| crystal | case | method | remark | result |
|---|---|---|---|---|
| gas-phase dissociation IrMe(CO)2⁻ → IrMe(CO)⁻ + CO | - | ωB97M-V//ωB97X-D3(BJ) | not checked against measurements | reaction energy for dissociation at 0 K 1.30 eV |
| reaction Rh(hfac)(CO)2* + O* → Rh(hfac)(CO)* + CO2* on Rh(111) | hfac: hexafluoroacetylacetonate | harmonic transition-state theory on optB88-vdW//rev-vdW-DF2 | the same calculation in rev-vdW-DF2 missed its lab check on barriers; the saddle is only one stage's, and another may be higher; DFT didn't follow the whole path | log10(kf/s⁻¹) at 200 °C, per site at unit coverages -1.5; log10(kf/s⁻¹) at 300 °C, per site at unit coverages 1.0; log10(kf/s⁻¹) at 400 °C, per site at unit coverages 2.8; lg(k_rev/s⁻¹) at 300 °C, site-normalised, unit coverages 7.0 |
| gaseous RuBr3 | name: ruthenium tribromide | ωB97M-V without VV10//ωB97X-D3(BJ) | not checked against measurements | orientationally averaged static electronic polarizability 16.8 Å3 |
| S on Pt's site in free-standing monolayer 1T-PtS2 | - | hybrid DFT (HSE06) | such values missed their lab check | charge-state transition level (+/0) referenced to the VBM 0.84 eV; charge-state transition level (+/0) under the CBM 1.84 eV; charge-state transition energy E(+1/0) on the absolute vacuum scale -6.17 eV |
| glassy In₂O₃ | O atom (bonded to 4 In; 2.60 Å from the defect) at interstitial H (charge -1; as H on metal; nearest metals In at 1.8 Å, In at 2.0 Å, In at 2.2 Å, In at 3.0 Å and In at 3.4 Å) | DFT (r2SCAN) | such values missed their lab check; a learned potential made the glass; usually not the lowest form at this charge; includes a lasting rearrangement of the glass | ¹⁷O quadrupolar coupling constant C_Q -1.22 MHz; EFG tensor asymmetry 0.87 |
| low-density a-InGaZnO₄ (ρ = 4.75 g/cm³) | Zn atom (bonded to 3 O and 1 H; to 4 O without the defect; 1.76 Å from the defect) at an O vacancy holding two H (charge 0; as two H on metals; the missing O was bonded to 1 In, 1 Ga and 1 Zn; nearest metals Ga at 2.0 Å, Zn at 2.2 Å, In at 2.2 Å, Ga at 3.0 Å and Zn at 3.7 Å) | HSE06 on r2SCAN geometries | such values missed their lab check; a learned potential made the glass; the sign means little, as η is near 1 | ⁶⁷Zn quadrupolar coupling constant C_Q 19.7 MHz |
| CO₂ on a (2×1)-O overlayer at threefold hollows on Mo(110), θ_O = 1/2 ML | adsorbed without dissociation, 0.89/nm² | r2SCAN+rVV10 | - | closest bonding distance of adsorbate C to surface Mo 2.09 Å; closest bonding distance of adsorbate O to surface Mo 2.16 Å; largest C-O bond length change upon adsorption 0.190 Å |
| a-HfO₂ with an OH site density of 6.7 sites/nm² | reaction O-H* + HfCl4 → O-HfCl3* + HCl at a full inhibitor layer of hexanethiol (bound by HexSH + OH* → C6H13S* + H2O; 4.2 per nm²), less one molecule per cell,, 1.19 nm² supercell, gas pressure 10 Pa | transition-state theory on rev-vdW-DF2//r2SCAN+rVV10 | not checked against measurements; one patch of a glass that a learned potential made; the separated products may be too high; with estimated vibrations | Ea,des of the gaseous product at 250 °C (Arrhenius) 0.17 eV; log10 k in s⁻¹ for the product desorption step at 250 °C 12.6 |
| a-SiO₂ with an OH site density of 4.1 sites/nm² | reaction O-[C3H9Si]* + MoOCl4 → O-MoOCl3* + [C3H9Si]Cl at a full inhibitor layer of (dimethylamino)trimethylsilane (bound by SiMe3(NMe2) + H* → SiC3H9* + C2H7N; 2.8 per nm²), less one molecule per cell,, 1.45 nm² supercell | HSE06-D3(BJ)//r2SCAN+rVV10 | not checked against measurements; one patch of a glass that a learned potential made; the slab has a lower form | energy change of reaction from isolated reactants to adsorbed products -0.34 eV; reaction energy from the separated reactants to the separated products -0.07 eV |
| the reaction CH3* → CH2* + H* on Ru(10-15) | - | rev-vdW-DF2 | this method missed its lab check | forward activation barrier from the adsorbed reactant 0.57 eV |
| amorphous Ga-Zn-O with Ga:Zn = 5:1 | hydroxyl's O at interstitial H (charge +1) | HSE06 ΔSCF on r2SCAN geometries | a learned potential made the glass; without the cell's charged background, about 0.2 eV higher per unit of positive charge; some sites include a lasting rearrangement of the glass | mean O 1s binding energy of 8 sites minus that of all O atoms in the defect-free film 1.29 eV; minimum ΔEB(O 1s) over 8 sites, referenced to the mean for O in the defect-free film 0.75 eV; ΔBE(O 1s) relative to the O mean in the defect-free film (max of 8 sites) 1.76 eV |
| WFCl₄⁻ formation by electron attachment to gas-phase WF₂Cl₄ with loss of a neutral fluorine atom | - | ωB97M-V//ωB97X-D3(BJ) | not checked against measurements; far from the other functionals | reaction threshold energy from thermochemistry at 0 K 0.37 eV |